Calculated properties

formula  functional  result
gas-phase reaction AlH2Et → AlH + C2H6  PBE0-D3(BJ)  transition-state imaginary wavenumber (magnitude) 953 1/cm; RTS(Al-H) for bond breaking 1.597 Å; RTS(Al-C) for bond breaking 2.316 Å; forming C-H bond length in the transition state 1.805 Å
gas-phase reaction Si(nPr)Cl3 + HF → Si(nPr)FCl2 + HCl  PBE0-D3(BJ)  transition-state imaginary wavenumber (magnitude) 298 1/cm; RTS(F-H) for bond breaking 1.048 Å; RTS(Si-Cl) for bond breaking 2.418 Å; forming Cl-H bond length in the transition state 1.655 Å; forming Si-F bond length in the transition state 1.918 Å